[hybrid DFT (HSE06)] MgSc4S8H2 (space group Imm2): calculated band gap = 2.5 eV
[OFR2] palladium platinum antimonide Pd3PtSb4 (space group C2/m): calculated band gap = 0.0 eV
[hybrid DFT (HSE06)] barium hexagallate (BaGa12O19) (space group P63mc): calculated band gap = 4.1 eV
[r²SCAN+rVV10] CrSiTeO8 (space group P-1): calculated band gap = 2.7 eV
[DD-RSH-CAM with spin-orbit coupling] bismuth tin iodide BiSnI5 (space group C2/m): calculated band gap = 1.7 eV
[hybrid DFT (HSE06)] MgNa2SiO4 (space group Pc): calculated band gap = 5.6 eV
[hybrid DFT (HSE06)] cesium hexafluorovanadate(V) (CsVF6) (space group R-3): calculated band gap = 5.2 eV
[DFT (r2SCAN)] stannic carbonate (Sn(CO3)2) (space group P21/c): calculated band gap = 4.6 eV
[r²SCAN+U] K2CoCr4O14·2H2O (space group P-1): calculated band gap = 2.1 eV
[DFT (r2SCAN)] Ba2HfNbC2ON (space group Pmma): calculated band gap = 0.0 eV
[DFT (r2SCAN)] Pd15CsBS2 (space group P1): calculated band gap = 0.0 eV
[hybrid DFT (HSE06)] TiSi2O6 (space group C2/c): calculated band gap = 5.3 eV
[hybrid DFT (HSE06)] MgCaBa3Si2N6 (space group P-1): calculated band gap = 2.8 eV
[G0W0 with spin-orbit coupling] Cs9SbTe3 (space group Pm-3m): calculated band gap = 1.7 eV
[hybrid DFT (HSE06)] zinc indium oxide Zn3In2O6 (space group R3m): calculated band gap = 2.2 eV; vs expt.: Zn3In2O6 (lamellar, wurtzite-type ZnO slabs interspersed with InO3 lamella, R-3m): band gap = 2.6 eV
[hybrid DFT (HSE06)] magnesium titanium oxide Mg19TiO20 (space group Cmmm): calculated band gap = 2.2 eV